CaCu₆GdLa [P6̄m2]
functional: HISS
net spin moment: 0.85 Bohr magnetons per atom

FeO₆RuSr [P312]
functional: PBEsol+DMFT
calculated energy band gap: 0.53 eV